DFT results

tetragonal intermetallic MnPt$_4$Ni$_3$ [No. 99] by PET-OMat-S (machine-learned potential) => lowest zone-centre optic mode frequency (negative when imaginary) 85.30 1/cm
rhombohedral AlBNAs [No. 160], -1.5% equibiaxial strain in (10$\bar{1}$0) by PET-OMat-S (machine-learned potential) => lowest zone-centre optic mode frequency (negative when imaginary) 143.9 1/cm
cubic SrTiO3 [Pm-3m], +1% biaxial strain in the (001) plane, other dimensions held by GGA-PBE => lowest zone-centre optic mode frequency (negative when imaginary) -183.8 1/cm, average ε$_∞$ 6.382 [measured: unstrained SrTiO3 (Pm-3m): electronic permittivity 6.1 (from refractive index squared)]
YAlN2 [R-3m] by GGA-PBEsol => lowest zone-centre optic mode frequency (negative when imaginary) 168.1 1/cm, average ε$_∞$ 8.208
rhombohedral AlGaAsSb [No. 160], under uniaxial strain of -1% in the [0001] direction by GGA-PBEsol => lowest zone-centre optic mode frequency (negative when imaginary) 50.93 1/cm
GeSSe [P3m1], -1.6% biaxial strain in the (0001) plane by PBE+D3(BJ) => lowest zone-centre optic mode frequency (negative when imaginary) 121.9 1/cm
rhombohedral BiSbS$_3$ [No. 160] by MACE-MPA-0+D3(BJ) (machine-learned potential) => lowest zone-centre optic mode frequency (negative when imaginary) 47.69 1/cm
monoclinic Zr$_3$HfS$_2$Se$_6$ [No. 6] by PBE+D3(BJ) => lowest zone-centre optic mode frequency (negative when imaginary) 27.59 1/cm
CuInF4 [Cmmm] by SevenNet-0 (machine-learned potential) => lowest zone-centre optic mode frequency (negative when imaginary) -67.81 1/cm
orthorhombic indium tantalum oxide InTaO$_4$ [No. 65], -1% equibiaxial strain in (100) by GGA-PBE => lowest zone-centre optic mode frequency (negative when imaginary) 59.49 1/cm, average ε$_∞$ 4.993, long-wavelength index of refraction (isotropic average) 2.235
trigonal Ge$_3$S$_4$Se$_2$ [No. 164] by rVV10 => lowest zone-centre optic mode frequency (negative when imaginary) 21.60 1/cm
tetragonal SnSi$_4$C$_5$ [No. 119] by GFN1-xTB (tight binding) => lowest zone-centre optic mode frequency (negative when imaginary) 119.6 1/cm